niobium disilicide (P6222), C40 type / r2SCAN / Bader atomic charge on Nb, site with 10 Si neighbours 0.87 e / q_Bader(Si) on the Si site with 5 Si and 5 Nb nearest neighbours -0.44 e
one Nb atom on free-standing monolayer GaSe with one Se vacancy in the upper face, where it lands from above / r2SCAN+rVV10 / QB(Nb) 0.87 e / Nb magnetic moment (Hirshfeld) 0.94 μ_B / M_tot 1 μ_B / distance of closest approach between Nb and Ga atoms 2.54 angstrom / distance of closest approach between Nb and Se atoms 2.72 angstrom
one Nb atom on free-standing monolayer 1H-MoTe2 with O in place of one Te of the upper face, where it lands from below / r2SCAN+rVV10 / QB(Nb) 0.58 e / Nb magnetic moment (Hirshfeld) 3.45 μ_B / M_tot 5 μ_B / distance of closest approach between Nb and Te atoms 2.73 angstrom
m-zirconium(IV) oxide, Nb_Zr-V_Zr associate, charge -3, atom: Nb with 7 O at 1.81 to 2.40 Å, part of the defect / r2SCAN / ground-state Bader charge of Nb 2.77 e
Nb_i in amorphous Ti47N33O20, relaxed from the largest voids, site-averaged / r2SCAN (remark: a learned potential made the glass) / q_Bader(Nb) at the energy minimum 1.60 e / Nb Bader volume at the local minimum 13.2 Å^3 / local magnetic moment of Nb in the relaxed position 0 μ_B / nearest-neighbor distance of Nb in the relaxed structure 2.02 angstrom
osmium (P63/mmc), Nb_Os / r2SCAN / net Bader charge of niobium 1.43 e / μ(Nb) 0 μ_B / defect relaxation volume 3.3 Å^3 / shortest niobium-osmium distance 2.70 angstrom
monoclinic hafnium(IV) oxide, Nb_Hf-N_i associate, charge +2, atom: Nb with 7 O at 2.03 to 2.19 Å and 1 N at 2.07 Å, part of the defect / r2SCAN / ground-state Bader charge of Nb 2.72 e
one Nb atom on free-standing monolayer 1T-PtSe2 with one Pt vacancy, where it lands from below / r2SCAN+rVV10 / QB(Nb) 1.58 e / Nb magnetic moment (Hirshfeld) 0.64 μ_B / M_tot 1 μ_B / distance of closest approach between Nb and Se atoms 2.49 angstrom / distance of closest approach between Nb and Pt atoms 2.96 angstrom